Calculated properties

We ran HSE06 on CaZn2S3 (C2/m, No. 12) (remark: doubtful) and found that its electron effective mass is 0.47 mₑ.
When Cu2GaAlO4 (P-3m1, No. 164) ((0001) in-plane biaxial strain of -0.8%) is calculated with LDA, the electron effective mass is 0.55 mₑ.
We ran HSE06 on Li2AgF3 (P-3m1, No. 164) and found that its electron effective mass is 1.13 mₑ.
We ran LAK on As2S2Se (R3m, No. 160) (ε_biax = +1% in the (0001) plane, all other strains zero) and found that its electron effective mass is 0.19 mₑ.
We ran LDA on BaLi2GeSSe3 (P1, No. 1) and found that its electron effective mass is 0.40 mₑ.
When BaSrTl2I6 (R3, No. 146) (under uniaxial strain of +4.5% in the [0001] direction, other dimensions fixed) is calculated with r²SCAN, the electron effective mass is 1.10 mₑ.
When silicon diselenide (C2/c, No. 15) is calculated with PBEsol, the electron effective mass is 0.41 mₑ.
When C5H3At2N (Fmm2, No. 42) is calculated with r2SCAN+D3(BJ), the electron effective mass is 0.83 mₑ.
We ran r²SCAN on Tl2ZnF4 (I4/mmm) and found that its electron effective mass is 0.46 mₑ.
We ran r2SCAN+D4 on C28H12F4N4O2S2 (P-1) (at 2 GPa) (remark: doubtful) and found that its electron effective mass is 1.42 mₑ.
We ran r²SCAN on Al4ZrGeS10 (Amm2, No. 38) ((100) in-plane biaxial strain of +1%) (remark: doubtful) and found that its electron effective mass is 0.89 mₑ.
We ran r²SCAN on ZnHg2S3 (Cc, No. 9) and found that its electron effective mass is 0.07 mₑ.